DFT results

LAK on r²SCAN geometries predicts that a Zn atom (bonded to 4 O; to 5 O without the defect; 2.49 Å from the defect) at an O vacancy holding one H (charge -1; as H on metal; the missing O was bonded to 1 In, 1 Ga and 2 Zn; nearest metals Ga at 1.7 Å, Zn at 1.9 Å, In at 2.4 Å, Zn at 2.5 Å and Ga at 3.5 Å) in a-InGaZnO4 obtained at a quenching rate of 3 K ps⁻¹ (remark: such values missed their lab check; a learned potential made the glass; it may ionize in a larger cell; metals trap two of the electrons, and in HSE06 such forms are almost never as stable as charge +1) has a ⁶⁷Zn quadrupolar coupling constant C_Q of -36.6 MHz.